DFT results

According to r2SCAN+rVV10, a substrate-free ultrathin film of anatase-type TiO2 (parent space group I41/amd, (101) orientation, 6 cation layers) (2×1 cell, bare, doped with 1 N for O and 1 F for O per 39 Å² cell, dopants in the outermost cation layer) (remark: not checked against measurements) has a mean number of cations bound to N of 3, a mean bond length of N of 1.900 Å, a mean Bader charge of N of -1.33 e, a mean number of cations bound to F of 2, a mean bond length of F of 2.030 Å and a mean Bader charge of F of -0.72 e.
At the r2SCAN+rVV10 level, a freestanding (111)-oriented monoclinic ZrO2 (P21/c) thin film with a thickness of 6 cation layers (bare, doped with 2 N for O and 1 O vacancy per 49 Å² cell, dopants in the second cation layer) (remark: not checked against measurements; includes a lasting rearrangement of the host; includes a move of the O vacancy to the surface) shows a mean number of cations bound to N of 4, a mean bond length of N of 2.160 Å, a mean Bader charge of N of -1.69 e, a shortest distance from N to N of 2.76 Å, a shortest distance from N to O vacancy of 3.72 Å and a mean change in the bond vectors far from the dopants of 0.01 Å.